DFT results

Compound & Space group & Functional & Volume per atom [Å3/atom] \\
\hline
BiCoO$_{3}$ & R3c & r²SCAN & 11.2 \\
MoB$_{2}$O$_{6}$ & Pnma & r²SCAN & 12.5 \\